We ran PBE on La3Ti2N3O4 (space group I-4m2) (+2% uniaxial strain along [110]) and found that its hole mass (harmonic mean over directions) is 0.581 m_e, its energy relative to the unstrained cell is 3.666 meV/atom and its uniaxial stress, positive in tension is 4.474 GPa.

When monoclinic ordered Sn0.25Si0.75O2 (space group P2/m) is calculated with PBEsol+D3(BJ), the hole mass (harmonic mean over directions) is 1.331 m_e.

We ran LAK on hexagonal HfSiO4 (space group P-6m2) (remark: doubtful) and found that its hole mass (harmonic mean over directions) is 2.122 m_e.

When trigonal lithium manganese fluoride Li2MnF6 (space group P-3m1) ((0001) biaxial strain, ε = +2%) is calculated with PBEsol (remark: doubtful), the hole mass (harmonic mean over directions) is 5.599 m_e.

We ran PBE+D3(BJ) on tetragonal ordered ZnS0.5Se0.5 (space group P-4m2) ((110) biaxial strain, ε = +0.75%) and found that its hole mass (harmonic mean over directions) is 0.319 m_e, its energy relative to the unstrained cell is 0.558 meV/atom and its mean in-plane stress, positive in tension is 0.594 GPa.

When SrMgTe2 (space group P4/mmm) is calculated with r2SCAN+rVV10, the hole mass (harmonic mean over directions) is 0.285 m_e.

We ran PBE on tetragonal ordered Ga0.5Al0.5Sb (space group P-4m2) and found that its hole mass (harmonic mean over directions) is 0.067 m_e.

We ran LDA on monoclinic lead tin oxide Pb3SnO4 (space group Pm) ((001) biaxial strain, ε = -2%) (remark: doubtful) and found that its hole mass (harmonic mean over directions) is 1.624 m_e.

When B5P2As2Sb (space group Imm2) is calculated with LDA, the hole mass (harmonic mean over directions) is 0.265 m_e.

We ran r2SCAN on TaSbO5 (space group I4mm) (remark: doubtful) and found that its hole mass (harmonic mean over directions) is 1.504 m_e.

When cristobalite-type BPO4 (space group I-4) (under uniaxial strain of +1% in the [100] direction, other dimensions fixed) is calculated with PBE+D3(BJ) (remark: doubtful), the hole mass (harmonic mean over directions) is 3.917 m_e.

When tetragonal yttrium niobium oxide YNbO4 (space group P-4m2) (at 12 GPa) is calculated with PBE (remark: doubtful), the hole mass (harmonic mean over directions) is 1.437 m_e.